Computed values

Mo (Im-3m), Pd on Mo's site at the 1/2⟨111⟩ 71° mixed dislocation, Burgers vector 1/2⟨111⟩, line along ⟨111⟩, glide plane (110), one defect per 8.1 Å of line by DFT (PBEsol) => dNN(Pd) in the bulk 2.75 Å, net charge on the palladium atom from Löwdin population analysis, in the bulk 0.27 e